Computed values

Q: What does r2SCAN+U give for BaCo4Sb2O12 in I4/m?
A: The Ba-projected ⟨ω_ph⟩ is 89 1/cm, the Co-projected ⟨ω_ph⟩ is 350 1/cm, the Sb-projected ⟨ω_ph⟩ is 243 1/cm and the O-projected ⟨ω_ph⟩ is 511 1/cm.

Task: estimate the r2SCAN result for AgPtSbO6 in P-31c.
Answer: first moment of the normalized phonon density of states 359 1/cm, Debye temperature from the mean lattice vibrational frequency 689 K, largest frequency gap in the phonon band structure 104 1/cm, zero-point vibrational energy 66.8 meV/atom and specific heat at constant volume at 298 K 0.327 J/(g K)

Task: estimate the r2SCAN+U result for MgV4O10 in P-1.
Answer: Mg-projected ⟨ω_ph⟩ 312 1/cm, V-projected ⟨ω_ph⟩ 361 1/cm and O-projected ⟨ω_ph⟩ 448 1/cm

Task: estimate the r2SCAN result for Mn2CrSe3S in Cm.
Answer: Mn-projected ⟨ω_ph⟩ 152 1/cm, Cr-projected ⟨ω_ph⟩ 211 1/cm, Se-projected ⟨ω_ph⟩ 141 1/cm and S-projected ⟨ω_ph⟩ 236 1/cm

Task: estimate the r2SCAN+U result for Na3Mn(CO3)(PO4) in P21/m.
Answer: Na-projected ⟨ω_ph⟩ 184 1/cm, Mn-projected ⟨ω_ph⟩ 193 1/cm, C-projected ⟨ω_ph⟩ 1006 1/cm, P-projected ⟨ω_ph⟩ 641 1/cm and O-projected ⟨ω_ph⟩ 487 1/cm

Q: What does r2SCAN+rVV10 give for Y2Te2S in Ibam?
A: The first moment of the normalized phonon density of states is 139 1/cm, the Debye temperature from the mean lattice vibrational frequency is 266 K, the largest frequency gap in the phonon band structure is 0 1/cm, the zero-point vibrational energy is 25.8 meV/atom and the specific heat at constant volume at 298 K is 0.256 J/(g K).

Q: What does r2SCAN give for PbO2 in Pnma?
A: The Pb-projected ⟨ω_ph⟩ is 125 1/cm and the O-projected ⟨ω_ph⟩ is 389 1/cm.

Q: What does r2SCAN+rVV10 give for CsAl(NH2)4 in P4/n?
A: The Cs-projected ⟨ω_ph⟩ is 56 1/cm, the Al-projected ⟨ω_ph⟩ is 426 1/cm, the N-projected ⟨ω_ph⟩ is 477 1/cm and the H-projected ⟨ω_ph⟩ is 1631 1/cm.